- Ta2AlCo5 (space group C222): optB86b-vdW D(E) averaged from about 0.4 eV below to about 0.4 eV above E<sub>F</sub> 1.048 states/eV per atom, spin polarization around the Fermi energy -24.36 %, maximum local spin moment 0.886 Bohr magnetons
- intermetallic Mo<sub>2</sub>WAl<sub>9</sub> (space group Fmmm): HSE D(E) averaged from about 0.4 eV below to about 0.4 eV above E<sub>F</sub> 0.272 states/eV per atom
- Y<sub>6</sub>Ge<sub>3</sub>Se<sub>2</sub>S (space group C2/m), (001) plane strained biaxially by +1.5%: OFR2 D(E) averaged from about 0.4 eV below to about 0.4 eV above E<sub>F</sub> 0.238 states/eV per atom, total energy per atom referenced to zero strain 4.065 meV atom⁻¹, direction-averaged in-plane stress σ<sub>ip</sub> (positive for tension) 1.942 GPa
- niobium tungsten molybdenum silicide NbWMo<sub>2</sub>Si<sub>8</sub> (space group P4/mmm): MS0 D(E) averaged from about 0.4 eV below to about 0.4 eV above E<sub>F</sub> 0.188 states/eV per atom
- Ca2Au2Ga (space group C2/m): r²SCAN-L D(E) averaged from about 0.4 eV below to about 0.4 eV above E<sub>F</sub> 0.466 states/eV per atom
- In1 O1 Sc2 Zr1 (space group P4/mmm): GGA-PBEsol D(E) averaged from about 0.4 eV below to about 0.4 eV above E<sub>F</sub> 0.742 states/eV per atom
- intermetallic Cu<sub>2</sub>Au<sub>3</sub>Sn (space group C2/m): r²SCAN (remark: doubtful: it relaxed to a cell whose proportions differ from the given one's by over 8%) D(E) averaged from about 0.4 eV below to about 0.4 eV above E<sub>F</sub> 0.292 states/eV per atom, highest Gamma-point phonon wavenumber of the calculated cell 157.6 cm-1, mixing enthalpy with respect to C2/m Cu<sub>5</sub>Sn and C2/m Au<sub>5</sub>Sn -15.54 meV atom⁻¹
- intermetallic Lu<sub>10</sub>CuAu (space group I4/mmm), +2.4% uniaxial deformation along [001], cell otherwise fixed: r²SCAN D(E) averaged from about 0.4 eV below to about 0.4 eV above E<sub>F</sub> 1.199 states/eV per atom, total energy per atom referenced to zero strain 4.324 meV atom⁻¹, uniaxial stress (+ tensile, − compressive) 2.018 GPa
- Rh3P2 (space group P-4m2): r²SCAN D(E) averaged from about 0.4 eV below to about 0.4 eV above E<sub>F</sub> 0.511 states/eV per atom
- intermetallic Y<sub>5</sub>Zn (space group P4/mmm): GGA-PBEsol D(E) averaged from about 0.4 eV below to about 0.4 eV above E<sub>F</sub> 1.331 states/eV per atom
- intermetallic MnCuPt<sub>8</sub> (space group P4/m): GGA-PBEsol (remark: not the ground state) D(E) averaged from about 0.4 eV below to about 0.4 eV above E<sub>F</sub> 1.095 states/eV per atom, spin polarization around the Fermi energy 7.66 %, shear modulus (VRH average) 76.09 GPa, Hill Young's modulus E<sub>H</sub> 207.5 GPa, highest Gamma-point phonon wavenumber of the calculated cell 206.2 cm-1, maximum local spin moment 3.666 Bohr magnetons
- L10 ZnPt: DFT-LDA D(E) averaged from about 0.4 eV below to about 0.4 eV above E<sub>F</sub> 0.210 states/eV per atom
- TiCuAg (space group P63/mmc): LDA (VWN) D(E) averaged from about 0.4 eV below to about 0.4 eV above E<sub>F</sub> 0.766 states/eV per atom
- Zn<sub>2</sub>Ga<sub>2</sub>Sn<sub>2</sub>Bi<sub>5</sub>Sb (space group C2): r²SCAN D(E) averaged from about 0.4 eV below to about 0.4 eV above E<sub>F</sub> 0.139 states/eV per atom, highest Gamma-point phonon wavenumber of the calculated cell 191.5 cm-1, mixing enthalpy with respect to Imm2 ZnGaSnSb<sub>3</sub> and Imm2 ZnGaSnBi<sub>3</sub> -2.132 meV atom⁻¹
- zirconium scandium antimonide ZrSc<sub>7</sub>Sb<sub>4</sub> (space group I-42m): HSE D(E) averaged from about 0.4 eV below to about 0.4 eV above E<sub>F</sub> 0.582 states/eV per atom, highest Gamma-point phonon wavenumber of the calculated cell 289.5 cm-1, mixing enthalpy with respect to P4/nmm Sc<sub>2</sub>Sb and P4/nmm Zr<sub>2</sub>Sb -9.546 meV atom⁻¹
- Sn5Ge4Pb3 (space group P3m1): LAK D(E) averaged from about 0.4 eV below to about 0.4 eV above E<sub>F</sub> 0.123 states/eV per atom
- intermetallic ZrRuIrIn (space group I-4m2): GGA-PBEsol D(E) averaged from about 0.4 eV below to about 0.4 eV above E<sub>F</sub> 0.228 states/eV per atom, highest Gamma-point phonon wavenumber of the calculated cell 229.6 cm-1
- Pd₄InGaAl₄ (space group C2/m): HSE D(E) averaged from about 0.4 eV below to about 0.4 eV above E<sub>F</sub> 0.216 states/eV per atom
- Sn2S2SeTe (space group P1): DFT-LDA D(E) averaged from about 0.4 eV below to about 0.4 eV above E<sub>F</sub> 0.197 states/eV per atom
- CdSbAs (space group R3m): WC D(E) averaged from about 0.4 eV below to about 0.4 eV above E<sub>F</sub> 0.393 states/eV per atom
- La<sub>2</sub>SnSi<sub>3</sub>Sb<sub>2</sub> (space group Fmmm): HSE D(E) averaged from about 0.4 eV below to about 0.4 eV above E<sub>F</sub> 0.501 states/eV per atom, shear modulus (VRH average) 30.32 GPa, Hill Young's modulus E<sub>H</sub> 79.04 GPa, highest Gamma-point phonon wavenumber of the calculated cell 218.1 cm-1, Poisson's ratio ν<sub>H</sub> in the Hill approximation 0.303, longitudinal wave speed c<sub>L</sub> in a polycrystal 4.125 km s⁻¹
- intermetallic Mg<sub>2</sub>Zr<sub>3</sub>In<sub>3</sub> (space group C222): r²SCAN D(E) averaged from about 0.4 eV below to about 0.4 eV above E<sub>F</sub> 0.821 states/eV per atom, highest Gamma-point phonon wavenumber of the calculated cell 285.1 cm-1
- intermetallic Co<sub>9</sub>Al<sub>2</sub>Ga (space group Immm): HSEsol (remark: doubtful: the cell isn't fully relaxed) D(E) averaged from about 0.4 eV below to about 0.4 eV above E<sub>F</sub> 0.274 states/eV per atom, spin polarization around the Fermi energy -15.94 %, maximum local spin moment 2.353 Bohr magnetons, mixing enthalpy with respect to Fm-3m Co<sub>3</sub>Al and Fm-3m Co<sub>3</sub>Ga -10.59 meV atom⁻¹
- In<sub>5</sub>N<sub>2</sub>PSbAs (space group Cm): r²SCAN+SOC D(E) averaged from about 0.4 eV below to about 0.4 eV above E<sub>F</sub> 0.086 states/eV per atom